According to r²SCAN, Cu2GaAlTe2Se2 in C2 has a ΔH_f of -0.50 eV atom⁻¹.

According to GGA-PBEsol, ZrTa2C3 in I4/mmm (uniaxially strained by -1.2% along [100]) has a volume of 11.4 Å³/atom.

According to HSE, MnAs2O6 in P-31m has a computed electronic band gap of 3.14 eV.

According to HSE06+D3, SnW2O8 in P-3m1 has a volume of 16.3 Å³/atom.

According to GGA-PBEsol, RhTi4Al5 in P4/mmm has a lowest optical phonon frequency at Γ (imaginary shown as negative) of 79.95 cm-1.

According to GGA-PBEsol, Mn3CuAl4 in Pmmm (biaxial ε_∥ = -2.4%, (001) plane) has a lattice parameter a of 2.781 Å, a unit-cell parameter b of 4.076 Å, a c of 8.470 Å, a ρ of 5.816 g/cm³, an average nearest-neighbor distance of 2.467 Å and a minimum distance from Cu to its nearest neighbors of 2.467 Å.

According to rev-vdW-DF2, Al2Si4S11 in P-1 has a direction-averaged hole mass m_h (harmonic mean) of 1.784 m0.

At the BEEF-vdW level, RhNiAgIn3 in Amm2 (biaxial ε_∥ = +1%, (001) plane) shows a volume of 18.3 Å³/atom.

At the PET-OMat-S (machine-learned potential) level, SrCaPd2Al6 in Amm2 shows a lowest optical phonon frequency at Γ (imaginary shown as negative) of 76.58 cm-1.

According to r²SCAN, RhCuAl6 in P-6m2 has a density of states within about 0.2 eV of the Fermi energy of 0.319 states/eV per atom.

According to r²SCAN+D3(BJ), C22Cl14 in C2/m has a computed E_g (direct) of 1.956 eV.

According to HSE, Ca2IrBiO6 in P-1 (on the lattice of Sr2IrBiO6) has a maximum atom-resolved spin moment of 1.052 Bohr magnetons.